{"compound": "Ba9Ga4", "space_group": "I4/m", "method": "HISS", "calculated Eg [eV]": 0.00}
{"compound": "Ag1 Pt12 Zn3", "space_group": "P4/mmm", "system": "neutral Zn vacancy (site 2 of 2), simulation box of 32 atoms", "method": "DFT (r2SCAN)", "mean radial shift ⟨Δr⟩ of the defect's first neighbours (negative if inward) [Å]": -0.028, "maximum atomic displacement in the host lattice [Å]": 0.048}